Computed values

At the MACE-MPA-0 (machine-learned potential) level, zinc-blende gallium antimonide (space group No. 216) (under uniaxial strain of +2% in the [001] direction) shows a strain-induced change in total energy of 1.555 meV per atom and a uniaxial stress σ (positive in tension) of 0.856 GPa.
At the PBE+D3(BJ) level, W2Mo2S7Se (space group Cm) (-0.5% uniaxial strain along [001]) shows a strain-induced change in total energy of 0.353 meV per atom and a uniaxial stress σ (positive in tension) of -1.124 GPa.
At the DFT (PBEsol) level, ordered Sc0.625Al0.375N (space group No. 166) (under uniaxial strain of -1.5% in the [1-100] direction) shows a strain-induced change in total energy of 2.994 meV per atom and a uniaxial stress σ (positive in tension) of -6.218 GPa.
At the DFT (PBEsol) level, Ga1 O6 Pb2 Sb1 (space group No. 123) (under uniaxial strain of +0.75% in the [110] direction) shows a strain-induced change in total energy of 0.491 meV per atom and a uniaxial stress σ (positive in tension) of 1.863 GPa.
At the PET-MAD-S 1.6+D3(BJ) (machine-learned potential) level, ordered WS1.25Se0.75 (space group No. 156) (-0.5% isotropic strain within the (0001) plane) shows a strain-induced change in total energy of 0.857 meV per atom and a mean biaxial stress (tension positive) of -1.462 GPa.
According to PET-MAD-S 1.6 (machine-learned potential), AgInAsCl (space group P3m1) (+1% biaxial strain in the (0001) plane) has a strain-induced change in total energy of 1.322 meV per atom and a mean biaxial stress (tension positive) of 0.753 GPa.
At the MEAM (force field) level, Co6 Cu1 (space group No. 166) (-1% isotropic strain within the (0001) plane) shows a strain-induced change in total energy of 2.554 meV per atom and a mean biaxial stress (tension positive) of -3.732 GPa.
According to PBE+D3(BJ), ordered AlSe0.5S0.5 (space group No. 156) (-0.8% isotropic strain within the (0001) plane) has a strain-induced change in total energy of 1.211 meV per atom and a mean biaxial stress (tension positive) of -1.027 GPa.